crystal	space group	case	functional	remark	result
Sr3Au4Cu2	C2/m	neutral Cu monovacancy, 27-atom cell, chemical potentials of the pure elements	r2SCAN	-	formation energy 0.08 eV
(11-20) Mo4C3 surface	R3m	d_slab = 6.0 Å	LDA	-	density of states within about 0.2 eV of the Fermi level 0.630 states/eV per atom
ZrPd5Zn4	P4/mmm	Al replacing Zn (site 2 of 2), 1/16 substitution	PBEsol	-	density of states within about 0.4 eV of the Fermi level 0.435 states/eV per atom
InSnSb	P3m1	Ga replacing Sn, 16.7% Ga substitution	LDA	-	density of states within about 0.4 eV of the Fermi level 0.399 states/eV per atom
La2Au4Ga3Si	C222	Cu replacing Au (site 1 of 3), 1/12 substitution	r2SCAN+D4+SOC	-	density of states within about 0.4 eV of the Fermi level 0.461 states/eV per atom
(010) HfZr2TiN4 surface	C2/m	d_slab = 7.9 Å	SOGGA	-	calculated band gap 0.00 eV
ZrS3	P21/m	I substituting for S (site 2 of 3), 1 in 24	r2SCAN+D3(BJ)	-	lattice constant a 5.139 Å; lattice constant b 3.637 Å; lattice constant c 9.096 Å; mean distance from the doped site to its nearest neighbour 2.734 Å; change in volume per atom 1.298 %
Sr5NbV3O15	P3m1	-	HSE06	doubtful: the cell and its end members may not have kept one structure	energy of mixing from Sr5Nb4O15 and Sr5V4O15 in the P-3m1 structure -13.67 meV/atom